The point defect Ru_Rh in LaRhIn2 (space group Cmcm, No. 63) (site fraction 1/8) was studied in DFT-r2SCAN, where its substitutional energy equals 0.9 eV. Within HISS, Hf2NiSi2 (space group P4/mbm, No. 127) is found to have an average volume per atom of 15 Å³ per atom. The point defect Ti_Ta in M-type gadolinium tantalate (site fraction 1/4) was studied in RS-DDH, where its calculated max. energy gap near E_F equals 4.239 eV, its calculated energy of the lowest unoccupied state relative to the highest occupied state equals 0.812 eV, its net magnetic moment of the simulation cell (spin only) equals 27 Bohr magnetons and its largest local spin magnetic moment μ_spin equals 6.933 Bohr magnetons. The (11-20) surface of Cd2Zn2S3Te (space group R3m) (8.1 Å film) was studied in DFT-r2SCAN, where its mean nearest-neighbour (NN) spacing equals 2.404 Å, its separation of the film's two opposite outermost atomic planes equals 7.731 Å and its shortest nearest-neighbor distance equals 2.257 Å. Within rVV10, MgNi2Sb (space group Fm-3m, No. 225) is found to have a calculated electronic band gap of 0.0 eV. MgGa2GeN4 (space group I-42m) was studied in PET-OMat-S (machine-learned potential) (remark: without LO-TO splitting), where its highest Γ-point phonon frequency equals 679 1/cm. The (010) surface of Al4PAsSb2 (space group Cm) (8.3 Å film) was studied in HSEsol, where its E_vac − E_CBM equals 4.1 eV. Within DFT-r2SCAN, a (110)-oriented surface of Sr2AuSb (space group Fm-3m, No. 225) (11.0-Å-thick slab) is found to have an E_vac − E_CBM of 2.7 eV. Within DFT-HSE06, Mg5Rh6Sn (space group Cmmm, No. 65) is found to have a calculated electronic band gap of 0.0 eV. The (110) surface of Mg3Zn2In (space group P4/mmm) (6.9 Å film) was studied in DFT-r2SCAN (remark: doubtful: the cells may differ in a second way, such as a distortion that only some of them made, so their differences needn't come from the stated change), where its workfunction equals 4.0 eV. Within HSE12s, a (100)-oriented surface of Cs2MoOCl5 (space group I4mm, No. 107) (14.3-Å-thick slab) is found to have an E_vac − E_CBM of 4.1 eV. The point defect V_Mn (q = 0) in a sheet of Mg2MnI6 (36-atom cell, chemical potentials of the pure elements) was studied in r2SCAN+rVV10 (remark: doubtful: it includes the strain energy of another functional's geometry), where its E_form equals 4.1 eV.